Relaxed structures from a DFT study of Au on Ga's site at the As core of the 90° Shockley partial in GaAs (F-43m)

They can include metastable forms and reference structures, such as a clean host or a free molecule. Learned potentials proposed many of the starting structures, and made any amorphous part.

The defect in the dipole's cell (As288AuGa287, charge -2), relaxed in r2SCAN:
576
Lattice="19.6274 -19.6999 0.0151 21.968 19.6999 -0.0305 0 0 16.0337" pbc="T T T"
As 10.983 -10.235 0.014
As 17.969 -10.248 0.005
Ga 20.287 -9.434 0.003
As 20.321 -6.976 0.005
As 27.205 -6.991 0.002
Ga 22.638 -6.154 0.003
Ga 29.51 -6.183 0.022
Ga 8.594 -6.11 0.014
As 36.217 -3.795 -0.009
As 8.5 -3.654 0.014
As 22.755 -3.697 0
As 29.579 -3.74 0.027
Ga 3.806 -2.864 0.012
Ga 18.19 -2.867 0
Ga 25.076 -2.865 -0.002
As 18.532 -0.424 0.001
Ga 1.103 0.415 0.02
As 35.449 2.836 0
As 21.151 2.867 -0.002
As 14.362 3.001 -0.009
Ga 16.646 3.75 0.001
Ga 23.49 3.697 0
As 30.605 6.137 0.01
As 16.715 6.185 0.007
As 23.593 6.156 -0.001
Ga 19.01 6.989 0
Ga 25.928 6.967 0.005
Ga 32.942 6.975 -0.006
As 12.134 9.413 -0.01
As 19.026 9.435 0.005
As 25.952 9.433 -0.003
Ga 14.427 10.219 0.032
Ga 21.324 10.262 -0.005
Ga 28.276 10.266 0.007
As 21.28 12.718 -0.009
As 28.245 12.731 -0.01
Ga 16.681 13.469 -0.01
Ga 23.582 13.542 -0.014
As 23.471 15.998 -0.023
Ga 18.836 16.801 -0.023
As 3.446 -0.413 0.076
Ga 7.907 0.4 0.055
Ga 30.639 3.647 0.096
As 14.394 12.656 0.08
Ga 31.883 -2.911 0.205
Ga 13.887 0.619 0.269
As 32.371 -0.544 0.78
Ga 11.644 0.611 1.301
As 34.732 -0.623 1.699
As 12.239 -3.562 1.849
Ga 12.177 -6.043 1.94
Ga 24.334 0.411 1.939
As 10.972 2.933 1.894
Ga 8.705 7.015 1.945
As 16.975 -16.818 2.005
Ga 19.276 -15.99 2.011
As 19.166 -13.536 2.008
As 26.047 -13.505 1.987
Ga 14.48 -12.716 2.01
Ga 21.47 -12.72 2.007
As 21.433 -10.266 2.006
As 28.308 -10.256 1.99
As 14.476 -10.238 2.005
Ga 30.617 -9.495 2.004
Ga 9.818 -9.381 2.026
Ga 16.806 -9.421 2.012
Ga 23.734 -9.441 2.006
As 30.604 -7.072 2.014
As 16.842 -6.955 2.017
As 23.757 -6.995 2.006
As 9.828 -6.888 2.013
Ga 26.06 -6.189 2.002
Ga 19.178 -6.148 2.011
As 5.022 -3.666 2.024
As 19.304 -3.69 2.017
As 26.141 -3.747 1.998
Ga 35.085 -3.026 2.011
Ga 21.642 -2.859 2.003
Ga 28.428 -2.923 2.005
Ga 14.683 -2.806 1.978
As 28.828 -0.535 1.965
As 21.97 -0.413 1.987
Ga 17.502 0.41 2.032
Ga 39.259 0.425 1.971
As 4.238 2.873 1.996
As 17.722 2.868 2.005
As 24.656 2.862 1.99
Ga 34.143 3.629 1.997
Ga 20.028 3.694 2.005
Ga 27.045 3.652 2.004
Ga 6.492 3.755 1.958
Ga 13.215 3.821 1.969
As 27.104 6.131 2
As 34.129 6.123 1.986
As 13.273 6.239 2.002
As 20.135 6.15 2.004
Ga 29.454 6.948 2.038
Ga 15.578 6.987 2.011
Ga 22.446 6.981 2.003
As 15.582 9.421 2.026
As 22.477 9.441 2.001
As 29.464 9.44 2.009
Ga 17.872 10.243 2.009
Ga 24.792 10.268 2
As 17.828 12.688 2.007
As 24.761 12.731 1.994
Ga 20.111 13.526 1.995
Ga 27.078 13.573 1.998
As 19.997 15.978 1.982
Ga 22.276 16.816 1.978
As 21.952 19.273 1.982
Ga 32.877 -6.246 2.121
Ga 7.343 -2.788 2.061
As 15.21 -0.397 2.059
Ga 4.647 0.424 2.063
As 31.791 2.846 2.091
As 7.031 -0.335 2.2
As 32.816 -3.82 2.255
Au 31.044 0.532 2.677
As 11.755 -0.358 3.631
Ga 35.64 0.4 3.831
Ga 11.19 -2.746 3.911
As 38.052 -0.426 3.912
Ga 27.67 0.364 3.872
Ga 9.859 3.804 3.923
As 9.848 6.234 3.941
As 20.436 -16.825 4.013
Ga 22.727 -15.997 4.018
As 15.673 -13.543 4.008
As 22.617 -13.546 4.012
Ga 17.992 -12.722 4.011
Ga 24.908 -12.723 4.006
As 17.969 -10.26 4.01
As 24.863 -10.28 4.008
As 10.983 -10.25 4.024
Ga 27.159 -9.478 3.999
Ga 13.304 -9.379 4.002
Ga 20.286 -9.444 4.01
As 27.154 -7.05 4.008
As 20.323 -6.986 4.01
As 13.323 -6.89 3.981
Ga 29.462 -6.318 4.016
Ga 22.636 -6.157 4.008
Ga 15.679 -6.105 4.019
Ga 8.672 -5.996 4.024
As 29.433 -3.914 4.001
As 36.228 -3.769 4.03
As 22.753 -3.704 4.006
As 15.776 -3.639 4.03
As 8.698 -3.488 4.028
Ga 3.779 -2.876 4.015
Ga 25.07 -2.879 3.998
Ga 18.159 -2.848 4.018
As 3.441 -0.421 4.014
As 25.346 -0.432 3.983
Ga 1.121 0.419 3.991
Ga 14.054 0.397 4.046
Ga 20.873 0.416 4.024
As 28.186 2.803 4.018
As 14.288 2.871 3.956
As 21.164 2.868 4.004
As 35.406 2.857 3.975
As 7.575 3 3.987
Ga 16.585 3.683 4.002
Ga 23.504 3.692 3.994
Ga 37.734 3.691 3.971
As 16.685 6.138 4.012
As 23.607 6.158 4
Ga 12.139 7.021 4.003
Ga 18.987 6.959 4.006
Ga 25.942 6.979 3.999
Ga 32.935 6.953 3.997
As 12.129 9.445 4.011
As 19.013 9.411 4.007
As 25.975 9.454 3.999
Ga 14.438 10.205 4.036
Ga 21.311 10.248 4.004
Ga 28.304 10.306 4.006
As 21.27 12.704 3.998
As 28.306 12.791 3.996
Ga 16.682 13.486 4.021
Ga 23.571 13.531 3.994
As 23.452 15.986 3.984
Ga 18.837 16.825 3.977
As 18.522 -0.407 4.077
Ga 30.624 3.586 4.075
As 30.598 6.104 4.072
As 14.414 12.631 4.073
Ga 31.629 -3.004 4.296
Ga 8.071 0.61 4.287
As 31.088 -0.646 4.876
Ga 10.309 0.602 5.325
As 28.79 -0.646 5.805
As 34.745 -0.479 5.911
Ga 39.238 0.414 5.914
As 10.943 2.924 5.904
As 16.955 -16.826 6.008
Ga 19.264 -16.001 6.015
As 19.158 -13.544 6.018
As 26.044 -13.505 6.024
Ga 14.5 -12.706 6.011
Ga 21.465 -12.727 6.018
As 21.427 -10.272 6.017
As 28.309 -10.262 6.003
As 14.481 -10.234 6.002
Ga 30.61 -9.48 6.032
Ga 9.817 -9.387 6.026
Ga 16.811 -9.425 6.012
Ga 23.729 -9.449 6.01
As 30.603 -7.055 6.04
As 16.85 -6.964 6.009
As 23.747 -7.003 6.015
As 9.826 -6.895 6.027
Ga 19.184 -6.153 6.013
Ga 26.052 -6.212 6.013
Ga 12.173 -6.047 6.006
As 26.104 -3.774 6.018
As 4.997 -3.697 6.011
As 19.312 -3.699 6.01
As 12.226 -3.56 6.004
Ga 28.4 -3.041 5.999
Ga 21.649 -2.867 6.012
Ga 35.063 -2.938 6.014
Ga 7.303 -2.808 6.011
As 21.981 -0.421 6.022
Ga 24.304 0.427 5.998
As 4.233 2.877 6.01
As 17.701 2.863 6.012
As 24.635 2.874 6.008
Ga 13.234 3.714 5.97
Ga 20.022 3.683 6.005
Ga 27.005 3.679 5.981
Ga 34.225 3.676 6.022
Ga 6.498 3.756 6.016
As 20.13 6.143 6.009
As 34.15 6.148 5.999
As 13.259 6.163 5.991
As 27.088 6.151 6.012
Ga 8.71 7.002 5.963
Ga 15.558 6.961 6.017
Ga 22.444 6.969 6.003
Ga 29.429 6.982 6.036
As 15.574 9.402 6.036
As 22.473 9.43 6.005
As 29.456 9.462 6.022
Ga 17.87 10.22 6.012
Ga 24.789 10.253 6.002
As 17.837 12.664 6.01
As 24.751 12.714 5.996
Ga 20.113 13.529 6
Ga 27.065 13.549 5.994
As 20 15.987 5.984
Ga 22.281 16.825 5.986
As 21.97 19.285 5.961
Ga 32.904 -6.297 6.1
Ga 14.638 -2.778 6.056
As 6.749 -0.399 6.091
Ga 4.468 0.414 6.05
Ga 17.325 0.419 6.072
As 31.911 2.808 6.135
As 32.863 -3.877 6.183
As 14.93 -0.329 6.197
Ga 32.501 0.407 6.5
As 10.198 -0.385 7.634
Ga 10.811 -2.772 7.91
Ga 27.885 0.394 7.902
Ga 35.913 0.377 7.864
Ga 9.874 3.772 7.924
As 20.43 -16.826 8.021
Ga 22.72 -15.997 8.023
As 15.675 -13.535 8.02
As 22.623 -13.54 8.022
Ga 17.994 -12.714 8.024
Ga 24.905 -12.679 8.016
As 10.978 -10.253 8.033
As 17.966 -10.252 8.022
As 24.879 -10.237 8.016
Ga 13.31 -9.417 8.01
Ga 20.285 -9.436 8.022
Ga 27.184 -9.436 8.007
As 20.32 -6.978 8.024
As 27.203 -6.991 8.018
As 13.351 -6.942 7.988
Ga 22.638 -6.154 8.021
Ga 29.511 -6.198 8.039
Ga 8.593 -6.111 8.031
Ga 15.699 -6.139 8.016
As 36.221 -3.795 8.001
As 8.5 -3.655 8.031
As 15.827 -3.683 8.012
As 22.755 -3.696 8.023
As 29.564 -3.746 8.035
Ga 3.806 -2.863 8.027
Ga 18.188 -2.869 8.019
Ga 25.076 -2.866 8.016
As 18.53 -0.425 8.019
As 25.487 -0.424 7.954
As 38.219 -0.439 7.956
Ga 1.104 0.415 8.03
Ga 20.853 0.418 8.005
As 28.188 2.842 7.982
As 35.441 2.819 8.01
As 7.631 2.88 7.996
As 21.15 2.867 8.014
As 14.363 3 8.007
Ga 16.647 3.749 8.016
Ga 23.488 3.699 8.009
Ga 37.747 3.702 7.998
As 30.599 6.103 8.038
As 9.843 6.204 7.961
As 16.715 6.184 8.021
As 23.59 6.157 8.014
Ga 12.141 6.98 7.993
Ga 19.01 6.987 8.015
Ga 25.924 6.967 8.015
Ga 32.937 6.951 8.007
As 12.135 9.409 8.005
As 19.026 9.434 8.019
As 25.951 9.433 8.014
Ga 14.434 10.2 8.047
Ga 21.324 10.262 8.009
Ga 28.273 10.267 8.025
As 21.28 12.717 8.004
As 28.243 12.732 8.009
Ga 16.685 13.465 8.007
Ga 23.582 13.541 8.002
As 23.472 15.997 7.99
Ga 18.842 16.797 7.992
As 3.447 -0.413 8.09
Ga 7.908 0.4 8.071
Ga 30.597 3.608 8.079
As 14.406 12.633 8.092
Ga 31.88 -3.012 8.236
Ga 13.887 0.619 8.284
As 32.454 -0.629 8.778
Ga 11.643 0.611 9.317
As 34.75 -0.622 9.775
As 12.237 -3.565 9.866
As 10.971 2.932 9.911
As 16.981 -16.819 10.02
Ga 19.283 -15.988 10.027
As 19.169 -13.534 10.025
As 26.047 -13.506 10.004
Ga 14.466 -12.75 10.027
Ga 21.474 -12.716 10.024
As 14.463 -10.263 10.022
As 21.439 -10.261 10.023
As 28.308 -10.259 10.007
Ga 30.619 -9.507 10.021
Ga 9.816 -9.389 10.041
Ga 16.797 -9.435 10.029
Ga 23.741 -9.433 10.023
As 30.608 -7.083 10.03
As 16.836 -6.966 10.034
As 23.77 -6.982 10.023
As 9.826 -6.894 10.03
Ga 19.174 -6.154 10.029
Ga 26.077 -6.172 10.02
Ga 12.175 -6.048 9.957
As 5.021 -3.664 10.039
As 19.3 -3.693 10.036
As 26.167 -3.718 10.019
Ga 35.109 -3.043 10.032
Ga 21.639 -2.86 10.024
Ga 28.477 -2.933 10.037
Ga 14.68 -2.808 9.994
As 28.787 -0.477 9.975
As 21.964 -0.412 10.009
Ga 17.497 0.411 10.048
Ga 24.323 0.42 9.959
Ga 39.272 0.427 9.977
As 4.239 2.873 10.011
As 17.721 2.868 10.022
As 24.645 2.868 10.008
Ga 34.149 3.559 10.018
Ga 20.028 3.695 10.022
Ga 27.027 3.658 10.016
Ga 6.493 3.754 9.974
Ga 13.215 3.82 9.985
As 27.094 6.133 10.018
As 34.098 6.068 10.005
As 13.274 6.237 10.019
As 20.134 6.151 10.02
Ga 8.706 7.012 9.962
Ga 15.58 6.979 10.028
Ga 22.444 6.982 10.019
As 15.586 9.411 10.045
As 22.475 9.441 10.017
As 29.462 9.433 10.026
Ga 17.874 10.238 10.025
Ga 24.791 10.266 10.017
As 17.833 12.684 10.023
As 24.761 12.73 10.01
Ga 20.116 13.522 10.011
Ga 27.076 13.576 10.014
As 20.003 15.974 9.996
Ga 22.281 16.815 9.993
As 21.96 19.272 9.993
Ga 32.894 -6.301 10.137
Ga 7.342 -2.788 10.077
As 15.207 -0.398 10.076
Ga 4.649 0.424 10.076
As 31.703 2.768 10.145
Ga 29.443 6.94 10.051
As 7.032 -0.335 10.216
As 32.854 -3.875 10.263
Ga 31.038 0.382 10.489
As 11.753 -0.358 11.647
Ga 11.188 -2.746 11.927
As 38.096 -0.43 11.927
Ga 27.66 0.392 11.944
Ga 35.711 0.407 11.897
Ga 9.859 3.802 11.94
As 20.441 -16.824 12.028
Ga 22.731 -15.995 12.033
As 15.675 -13.544 12.027
As 22.62 -13.544 12.028
Ga 17.996 -12.72 12.027
Ga 24.91 -12.721 12.023
As 10.98 -10.26 12.038
As 17.97 -10.259 12.027
As 24.867 -10.275 12.024
Ga 27.163 -9.475 12.016
Ga 13.301 -9.387 12.018
Ga 20.289 -9.441 12.027
As 20.327 -6.984 12.027
As 27.16 -7.044 12.026
As 13.32 -6.896 11.997
Ga 29.471 -6.328 12.034
Ga 22.642 -6.153 12.025
Ga 15.676 -6.109 12.036
Ga 8.671 -5.996 12.039
As 29.46 -3.917 12.029
As 22.761 -3.699 12.022
As 15.772 -3.642 12.046
As 8.697 -3.488 12.044
Ga 3.78 -2.875 12.032
Ga 25.081 -2.876 12.022
Ga 18.155 -2.849 12.035
As 3.445 -0.42 12.028
As 25.349 -0.423 11.998
Ga 1.129 0.42 12.003
Ga 20.864 0.418 12.042
As 28.161 2.822 12.048
As 14.288 2.87 11.974
As 21.162 2.869 12.023
As 35.418 2.852 12.006
As 7.575 2.999 12.004
Ga 16.585 3.682 12.021
Ga 23.501 3.697 12.019
Ga 37.748 3.695 11.988
As 16.685 6.137 12.033
As 9.848 6.233 11.958
As 23.603 6.161 12.019
Ga 32.94 6.941 12.021
Ga 12.14 7.017 12.02
Ga 18.987 6.958 12.024
Ga 25.938 6.978 12.023
As 12.132 9.441 12.029
As 19.014 9.41 12.025
As 25.973 9.453 12.017
Ga 21.312 10.247 12.022
Ga 28.301 10.31 12.019
As 21.271 12.703 12.016
As 28.303 12.794 12.01
Ga 16.69 13.479 12.037
Ga 23.572 13.53 12.011
As 23.454 15.985 12
Ga 18.851 16.816 11.996
As 36.24 -3.775 12.054
As 18.515 -0.407 12.093
Ga 14.052 0.397 12.063
As 30.597 6.098 12.084
Ga 14.443 10.192 12.056
As 14.425 12.616 12.098
Ga 30.59 3.603 12.156
Ga 31.673 -3.041 12.27
Ga 8.069 0.61 12.304
As 31.162 -0.637 12.798
Ga 10.308 0.602 13.342
As 28.86 -0.62 13.809
As 34.788 -0.481 13.93
Ga 39.266 0.42 13.937
As 10.942 2.924 13.921
As 16.964 -16.824 14.024
Ga 19.27 -15.997 14.03
As 19.162 -13.54 14.034
As 26.045 -13.504 14.041
Ga 14.503 -12.705 14.032
Ga 21.469 -12.723 14.034
As 21.432 -10.267 14.033
As 28.31 -10.261 14.019
As 14.483 -10.233 14.019
Ga 30.612 -9.48 14.048
Ga 9.818 -9.384 14.041
Ga 16.813 -9.424 14.029
Ga 23.734 -9.442 14.027
As 16.851 -6.963 14.024
As 23.757 -6.994 14.031
As 9.826 -6.893 14.04
Ga 19.185 -6.153 14.029
Ga 26.063 -6.198 14.033
Ga 12.173 -6.046 14.02
As 26.132 -3.755 14.034
As 4.996 -3.696 14.028
As 19.311 -3.698 14.024
As 12.225 -3.559 14.019
Ga 28.438 -3.026 14.026
Ga 21.648 -2.866 14.027
Ga 35.068 -2.941 14.035
Ga 7.302 -2.808 14.028
As 21.977 -0.42 14.032
Ga 24.299 0.429 14.023
As 4.233 2.877 14.027
As 17.7 2.863 14.03
As 24.635 2.875 14.03
Ga 13.234 3.714 13.987
Ga 20.022 3.684 14.024
Ga 27.008 3.677 14.045
Ga 6.497 3.756 14.034
As 20.129 6.144 14.028
As 27.089 6.149 14.033
As 34.153 6.15 14.024
As 13.259 6.163 14.009
Ga 8.71 7.003 13.979
Ga 15.557 6.961 14.038
Ga 22.444 6.97 14.024
As 22.473 9.431 14.024
As 29.455 9.467 14.028
Ga 17.87 10.219 14.03
Ga 24.789 10.254 14.021
As 17.839 12.662 14.03
As 24.751 12.714 14.014
Ga 20.115 13.528 14.019
Ga 27.065 13.55 14.01
As 20.004 15.985 14.007
Ga 22.285 16.824 14.005
As 21.988 19.285 13.975
As 30.605 -7.056 14.06
Ga 32.901 -6.284 14.108
Ga 14.637 -2.778 14.072
As 6.748 -0.398 14.109
Ga 4.467 0.414 14.069
Ga 17.322 0.419 14.09
Ga 34.226 3.678 14.05
Ga 29.427 6.99 14.057
As 15.574 9.403 14.062
As 32.86 -3.863 14.2
As 14.928 -0.329 14.214
As 31.912 2.803 14.16
Ga 32.557 0.397 14.526
As 10.198 -0.384 15.652
Ga 10.812 -2.771 15.927
Ga 35.941 0.393 15.888
Ga 9.874 3.773 15.941
As 20.428 -16.826 16.04
Ga 22.719 -15.997 16.041
As 15.682 -13.527 16.039
As 22.623 -13.54 16.039
Ga 17.998 -12.71 16.04
Ga 24.905 -12.679 16.032
As 24.879 -10.237 16.033
Ga 13.315 -9.405 16.027
Ga 27.184 -9.433 16.023
As 13.354 -6.933 16.003
Ga 15.703 -6.134 16.032
As 15.829 -3.679 16.027
As 25.494 -0.428 15.955
As 38.239 -0.433 15.966
Ga 20.855 0.418 16.02
Ga 27.91 0.384 15.994
As 28.227 2.836 16.018
As 7.63 2.881 16.014
Ga 37.748 3.709 16.01
As 9.843 6.206 15.978
Ga 12.141 6.984 16.011
